Simulation summary

Compound, Symmetry, Case, Method, Remark, Result
TiVO₄, P-42₁m, "(100) surface, 4.6 Å thick", DFT-PBEsol, -, surface energy γ 0.8 J m⁻²
MnFe₂Co₂, Immm, "(001) surface, 6.1 Å thick", MEAM (force field), -, surface energy γ 2.3 J m⁻²
ordered Sc₀.₅In₀.₅N, P4/mmm, "(110) surface, 11.3 Å thick", DFT-PBE, -, E_vac − E_CBM 3.5 eV
ordered W₀.₅Mo₀.₅Al₅, P312, "substitutional Sn on the Al site (Sn(Al)) (site 5 of 5), 1-in-30 replacement", DFT-PBEsol, doubtful: it includes the strain energy of another functional's geometry, ΔE_sub 1.0 eV
lead sulphide (PbS), -, "(001) thin film, thickness of about 15 Å, with substitution of the outermost Pb by Cd", DFT-PBE, -, calculated energy gap 0.0 eV
rock-salt YN, Fm-3m, "(001) surface, 17.2 Å film", HSE06@PBE, -, E_vac − E_CBM 2.6 eV
Mn₂Cu₃, C2/m, "(100) surface, 3.7 Å thick", DFT-PBEsol, -, density of states within about 0.2 eV of the Fermi energy 0.690 states/eV per atom; spin polarisation near the Fermi level -54.74 %; maximum local spin moment 3.760 Bohr magnetons
cubic germanium monotelluride, -, "(100) surface, 12.0 Å thick", DFT-PBEsol, "doubtful: the cells may differ in a second way, such as a distortion that only some of them made, so their differences needn't come from the stated change", surface energy γ 0.2 J m⁻²